Calculated properties

Compound & Symmetry & Case & Method & Remark & Result \\
\hline
(11$\bar{2}$0) SrFeO$_{6}$I surface & P312 & thickness t = 10.4 Å & HISS & not the ground state & ionization potential 7.82 eV \\
In$_{6}$P$_{5}$Sb & P3m1 & neutral phosphorus vacancy defect (Vac$_{\mathrm{P}}$) (site 5 of 5), 36 atoms per supercell & PBEsol & - & calculated gap between filled and empty levels 0.000 eV \\
La2SeS & P4/mmm & - & PET-OMat-S (machine-learned potential) & - & volume 26.9 Å³/atom \\
AuAlClBr$_{3}$ & P1 & - & PET-OMAD-S+D3(BJ) (machine-learned potential) & without LO-TO splitting & highest zone-center phonon 495 cm-1 \\